First-principles data

Calculations on Ca2CN2Cl2 (space group #12) with DFT (PBEsol) (remark: doubtful) yield a hole conductivity effective mass (directional harmonic mean) of 1.532 m0.
With r²SCAN+rVV10, we obtain for NiY2GeO6 (space group #148) (remark: doubtful) a hole conductivity effective mass (directional harmonic mean) of 1.409 m0.
With r2SCAN meta-GGA, we obtain for Cd2HgBe2Se5 (space group #160) a hole conductivity effective mass (directional harmonic mean) of 0.361 m0.
With DFT-LDA, we obtain for Cd2ZrO4 (space group #55) (remark: doubtful) a hole conductivity effective mass (directional harmonic mean) of 1.200 m0.
Calculations on InPbCrF6 (space group #143) with TM yield a hole conductivity effective mass (directional harmonic mean) of 2.592 m0 and a largest local spin magnetic moment μ_spin of 2.807 μB.
With DFT (PBEsol), we obtain for HgMg3S2Se2 (space group #25) (remark: doubtful) a hole conductivity effective mass (directional harmonic mean) of 0.498 m0.
Calculations on YGaN2 (space group P3m1) with DFT (PBEsol) (remark: doubtful) yield a hole conductivity effective mass (directional harmonic mean) of 1.643 m0.
Calculations on Li4NI (space group #166) with LAK (remark: doubtful) yield a hole conductivity effective mass (directional harmonic mean) of 1.049 m0.